{"formula": "La2Th2O7", "sg": "R-3m", "case": "partner: Al(001), face: (0 0 1)", "xc": "r2SCAN with HSE06's edges", "Schottky barrier for electron injection from aluminum (001) calculated using r2SCAN with HSE06 band-edge positions [eV]": 1.74, "hole Schottky barrier at the interface with aluminum (001) from r2SCAN using HSE06 band edges [eV]": 3.85}